Simulation summary

A two-dimensional crystal of Nb₂S₃Se was studied in DFT (PBEsol), where its mean NN distance equals 2.477 Å, its thickness excluding van der Waals radii equals 3.277 Å, its a-axis lattice constant equals 3.332 Å, its lattice parameter b equals 5.772 Å and its average of the 6 shortest interatomic distances from the Nb site equals 2.492 Å.
CdZnNb2S7 [C2] (-1.5% biaxial strain in the (001) plane) was studied in PBE0@PBE, where its calculated lowest direct bandgap equals 2.278 eV.